Compound  Symmetry  Case  Method  Remark  Result
SrCuIn5  I-4m2  -  DFT (r2SCAN)  -  magnetic moment per atom 0.00 μB/atom
Ba3Sn4Ge2  P-3m1  -  DFT (r2SCAN)  -  elastic modulus 61 GPa
Zr3TaRe6Zn2  P3m1  -  DFT (r2SCAN)  -  ΔEf -0.33 eV atom⁻¹
Sr2Y2O5  P21/m  -  DFT (r2SCAN)  -  volume 15.2 Å³/atom
ordered AlTe0.5S2.5  Pmc2_1  -  r2SCAN+rVV10  -  volume 22.8 Å³/atom
MnFeCo  P-3m1  double counting: fixed, kelvin: 600  r2SCAN+DMFT at 600 K with a fixed double counting  -  minimum of the magnetic-ion character at the VBM and at the CBM (DMFT, 0 if gapless or if the gap is set by a wide band) 0.00 %
GeTeSe  Cc  -  r2SCAN+rVV10  -  ΔEf -0.15 eV atom⁻¹
LaRhO3  Pnma  -  G0W0@r2SCAN  -  calculated Eg,dir − Eg (G0W0, no excitonic effects) 0.00 eV
KMnO4  Pnma  -  hybrid DFT (HSE06)  -  calculated Eg^dir 3.29 eV
MnRhO2(SeO3)  P2_1/c  -  HSE06+D3  -  ΔEf -1.15 eV atom⁻¹
HoCr2Si2  I4/mmm  -  DFT (r2SCAN)  4f levels left out  calculated bandgap energy 0.00 eV
K3SrF5  P4/nmm  -  DFT (r2SCAN)  -  ΔEf -3.31 eV atom⁻¹
GdS2  P2_1/c  -  DFT (r2SCAN)  -  magnetic moment per atom 0.00 μB/atom
Ra2PtO2  I4/mmm  -  DFT (r2SCAN)  -  elastic shear modulus 31 GPa; elastic modulus 82 GPa
Co2Pd16Ge9  Amm2  -  DFT (r2SCAN)  -  ΔEf -0.43 eV atom⁻¹
Be6SiC4  R3m  -  DFT (r2SCAN)  -  volume 7.6 Å³/atom
Ni2SiTe4  P-3m1  -  r2SCAN+rVV10  -  calculated bandgap energy 0.00 eV
K3OsNb2O9  P4/mmm  -  DFT (r2SCAN)  -  largest site-resolved magnetic moment 1.00 μB; μ0M 0.00 T; energetic preference for ferromagnetism over the lowest-lying alternative ordering -223 meV per magnetic atom
Bi2Po2Te  R-3m  temperature: 300  a constant relaxation time in r2SCAN with spin-orbit coupling  -  Seebeck coefficient S at room temperature and zero doping 105 μV K⁻¹
CaRu2O4  Pnma  -  DFT (r2SCAN)  -  calculated Eg^dir 0.34 eV; calculated band gap including spin-orbit coupling 0.31 eV
LaNiInRuO6  P4/nmm  -  r2SCAN+U  -  calculated bandgap energy 0.00 eV
CoNi  P-3m1  -  DFT (r2SCAN)  -  bulk modulus B 218 GPa
Ba2LuO3(O2)  C2/m  -  DFT (r2SCAN)  the magnetic order is undecided  magnetic moment per atom 0.12 μB/atom
LiMnSe2  Pnnm  -  DFT (r2SCAN)  -  largest site-resolved magnetic moment 3.88 μB; μ0M 0.61 T; energetic preference for ferromagnetism over the lowest-lying alternative ordering 30 meV per magnetic atom
Cs2Ni3F8  C2/m  -  r2SCAN+U  not an altermagnet  maximum spin polarization of the current over all directions 0.00 %; largest altermagnetic band splitting 0.00 eV; mean altermagnetic spin-splitting energy ⟨ΔE⟩ 0.000 eV
PbHg2F6  P321  -  G0W0@r2SCAN  -  minimum direct gap from r²SCAN-based G₀W₀ 4.78 eV; ΔEg (direct minus fundamental, G0W0 from r²SCAN) 1.05 eV
Nb2Mn3Al  P6_3/mmc  (20-21)-oriented surface  DFT (r2SCAN)  -  surface formation energy 2.28 J m-2
CaCu3MnTc3O12  R-3  -  r2SCAN+U+rVV10  -  bulk modulus B 222 GPa
Ba8In6O17  C2/m  -  DFT (r2SCAN)  -  volume 17.7 Å³/atom
HgGa6SiAs8  F-43m  -  r2SCAN+rVV10  -  density 5.60 g/cm3; formation energy with respect to competing phases 71 meV/atom; cohesive energy per atom 3.29 eV atom⁻¹; Fermi-level density of states 0.02 per eV per atom
GeTc2O6  P-31m  -  hybrid DFT (HSE06)  -  calculated Eg^dir 3.12 eV; density 6.79 g/cm3; formation energy with respect to competing phases 91 meV/atom
CsRb2In6  P4/mmm  -  DFT (r2SCAN)  -  volume 43.5 Å³/atom